Calculated properties

GGA-PBEsol predicts that a lead substitutional on bismuth (Pb_Bi) in BiTlF₆ (space group R-3, No. 148) (1/4 substitution) (remark: doubtful: it relaxed to a cell whose proportions differ from the given one's by over 8%) has a theoretical largest eigenvalue gap in the neighborhood of the Fermi level of 1.303 eV and a theoretical gap between the highest occupied and lowest unoccupied levels of 0.000 eV.

HSE predicts that Cl substituting for S (site 1 of 3) in Zn2SSe (space group Pm) (1 in 6) has a theoretical largest eigenvalue gap in the neighborhood of the Fermi level of 2.337 eV and a theoretical gap between the highest occupied and lowest unoccupied levels of 0.000 eV.

When undoped CdGeAs2 (chalcopyrite, I-42d) is measured, the band gap is 0.54 eV. HSE predicts that a magnesium substitutional on germanium (Mg_Ge) in chalcopyrite cadmium germanium arsenide (1/8 substitution) has a theoretical largest eigenvalue gap in the neighborhood of the Fermi level of 0.490 eV and a theoretical gap between the highest occupied and lowest unoccupied levels of 0.000 eV.

HSE gives a strontium substitutional on barium (Sr_Ba) in Ba₂InTaO₆ (barium indium tantalate) (space group Fm-3m, No. 225) (1/8 substitution) a theoretical largest eigenvalue gap in the neighborhood of the Fermi level of 5.956 eV and a theoretical gap between the highest occupied and lowest unoccupied levels of 5.956 eV.